{"formula": "ZrGeSiN4", "sg": "Imma", "case": "-0.5% biaxial strain in the (001) plane", "xc": "r2SCAN meta-GGA", "energy relative to the unstrained cell [meV/atom]": 0.826, "mean in-plane stress, positive in tension [GPa]": -2.262}
{"formula": "SnTeS4", "sg": "P-1", "case": "(100)-plane biaxial strain: +0.5%", "xc": "SevenNet-l3i5+D3(BJ) (machine-learned potential)", "energy relative to the unstrained cell [meV/atom]": 0.218, "mean in-plane stress, positive in tension [GPa]": 0.298}